Simulation summary

Q: What does PBE+D3(BJ) give for ordered AlSe$_{0.5}$S$_{0.5}$ (No. 187)?
A: The lowest optical phonon frequency at Γ (imaginary shown as negative) is 25.34 cm^-1, the orientationally averaged electronic relative permittivity ε$_{r}$,∞ is 6.418, the direction-averaged n(0) is 2.533 and the optical birefringence (extraordinary minus ordinary) is -0.320.

Q: What does DFT (PBEsol) give for TiNiSi$_{4}$ (No. 166) (+0.5% uniaxial strain along [11-20])?
A: The c is 22.62 angstrom, the density is 4.187 g cm⁻³, the avg. NN distance r$_{NN}$ is 2.351 angstrom, the shortest Ti–neighbor distance in the first coordination shell is 2.576 angstrom, the longest Ti bond length in the first coordination shell is 2.736 angstrom and the average transverse strain is -0.154 %.